Calculated properties

With HSE06, we obtain for K2Ca2AsP (P4mm) a mixing energy relative to KCaAs and KCaP in the P4/nmm structure of 1.637 meV per atom.